Calculations on the V_P-Se_P associate in ZB InP (charge +1, spin 1/2, about C1 symmetry, nucleus: In with 3 P at 2.55 to 2.60 Å and 1 In at 3.14 Å, with the most spin) with DD-PBE0 on HSE06 geometries (remark: this charge is never the stable one; the isotropic part lacks core polarization) yield an isotropic ¹¹⁵In hyperfine coupling a of 1451 MHz and an axial ¹¹⁵In hyperfine coupling b (A∥ = a + 2b) of 67.9 MHz. With optB88-vdW//rev-vdW-DF2, we obtain for the Langmuir–Hinshelwood step Si₃H₈* + F* → SiH₃SiH₂SiH₂* + HF* on F-precovered (15.7 F per nm²), Si-terminated TaSi₂(101̄2) (1.53 nm² cell) (remark: not checked against measurements; the surface itself rearranges; the layer rearranges into a lower form than its reference; an adsorbed state may be short-lived; it may split as it lands; the layer rearranges into a higher form than its reference, and a lower one may exist; the layer has a lower arrangement that the search missed; the search may have missed a lower arrangement of the layer; may include a further rebuilding of the surface) a reaction energy (each species adsorbed separately) of 1.70 eV. Calculations on an O atom (bonded to 2 Ga and 1 Zn; 3.05 Å from the defect) at an O vacancy (charge +2; the missing O was bonded to 1 Ga and 2 Zn; nearest metals Ga at 2.3 Å, Zn at 2.4 Å, Zn at 2.9 Å, Ga at 2.9 Å and Ga at 3.1 Å) in amorphous Ga-Zn oxide (Ga:Zn = 1:1) with r²SCAN (remark: not checked against measurements; a learned potential made the glass; without the cell's charged background, about 0.2 eV higher per unit of positive charge; with the core hole its sign may differ) yield an initial-state O 1s binding-energy shift (relative to its element's mean in the defect-free film) of 0.24 eV and an initial-state O 1s binding-energy shift (relative to the same atom without the defect) of 0.39 eV. Calculations on the band of the rock of CH3 bonded to N (the highest in wavenumber of 3 such; one mode per cell) at the reacting site after the step SiMe3(NMe2) → SiMe3* + NMe2* on W(110), with half a layer of O in threefold hollows (2×1) (1.1 nm² cell) with r²SCAN+rVV10 (remark: such values missed their lab check in r2SCAN+rVV10; the product may have lower forms) yield a harmonic wavenumber of 1205 cm-1 and a harmonic wavenumber with D in place of H of 1060 cm-1. With r²SCAN, we obtain for H interstitial in amorphous In-Ga-Zn-O (In:Ga:Zn = 1:3:6) (154-atom sample no. 6, Fermi level at the conduction band minimum, against ½H2) (remark: a learned potential made the glass; the activation energy is too high, to judge by measurements) a lowest formation energy plus long-range migration barrier (charge +1) of 0.19 eV. With r²SCAN molecular dynamics, we obtain for the recoil ejection of SiI from the surface of I-substituted H:Si(100)-(2×1) (6.8 I/nm² replacing H, originally one H per dimer atom) (kick along the outward normal to the group SiI as a whole, which has 3 Si-Si bonds to the surface and whose Si lies 2.45 Å below the highest atom, 1.18 nm² cell at 0 K, one trajectory after a recoil of 27.43 eV, the departing fragment being the kicked atoms with any ligands that hung on them, less any that have broken away) a kinetic energy of the departing fragment along the normal (at 67.3 fs) of 19.17 eV, a kinetic energy of the departing fragment along the normal (at 77.73 fs) of 18.58 eV, a kinetic energy of the departing fragment along the normal (at 88.36 fs) of 18.09 eV, a kinetic energy of the departing fragment along the normal (at 134.21 fs) of 2.04 eV and a kinetic energy of the departing fragment along the normal (at 147.35 fs) of 2.16 eV. With HSE06 ΔSCF on r²SCAN+rVV10 geometries, we obtain for a C atom (bonded to 3 H and N; C-N 1.49 Å) of intact adsorbed Zr(NEtMe)4 on pristine (0001) facet of β-phase Si₃N₄ (coverage 0.67 per nm²) (remark: not checked against measurements; the surface is metastable, as it has a lower form; partly dissociated, with a bond stretched by over 18%) a core-level C 1s binding-energy shift (relative to C bonded to 3 H and N in gaseous Zr(NEtMe)4, a mean over 4 such atoms) of -0.33 eV. With HSE, we obtain for a Ga DB (N_3 back-bonds) with added H, Si₃N₄ on polar Al₀.₂₅Ga₀.₇₅N, near-interface (0.6 Å into the Al0.25Ga0.75N from interface 1, the metal face, (0001), of Al0.25Ga0.75N against Si3N4) (remark: one site in one model; a lower structure may be missing; not checked against measurements) a binding energy (positive if bound) relative to interstitial H 5.8 Å into the Al0.25Ga0.75N (Fermi level at mid-gap of Al0.25Ga0.75N) of 0.29 eV. With r²SCAN+rVV10, we obtain for layered hexagonal (held flat) AlN with In on 12.5% of the cation sites and Y on 12.5% of the cation sites (stress-free, one quasi-random Al36In6Y6N48 cell) an effective coordination number of N of 4.1 and a mean bond length of N of 1.995 Å. With GGA-PBEsol, we obtain for cation-deficient wurtzite ZnO with 4.17% of cation sites vacant to compensate Sc on 8.33% of cation sites (stress-free, one quasi-random Zn42Sc4O48 cell) (remark: not checked against measurements) a static permittivity perpendicular to c (at fixed strain) of 9.42 and a static permittivity along c (at fixed strain) of 19.03. With r²SCAN + Landauer transport, we obtain for the TaN (448̄1) twin boundary (WC type) (remark: this method missed its lab check on pure metals' clean boundaries; a lower structure may exist; sensitive to the cell, as the crystal has few channels) a specific resistance of one spin channel alone (spin up) of 238 fΩ m² and a specific resistance of one spin channel alone (spin down) of 201 fΩ m². Calculations on an In atom (bonded to 6 O; 3.81 Å from the defect) at an O vacancy with one H 4.2 Å away (charge +1; as H on metal; the missing O was bonded to 3 In and 1 Zn; the metals nearest to the vacant site are In at 2.0 Å, In at 2.3 Å, In at 2.5 Å, Zn at 2.6 Å and Zn at 2.6 Å) in amorphous ternary oxide containing indium and zinc in a mole ratio of 1 to 1 with HSE06 on r²SCAN geometries (remark: such values missed their lab check, which had only other elements; a learned potential made the glass) yield a quadrupole coupling C_Q of ¹¹⁵In of -100 MHz.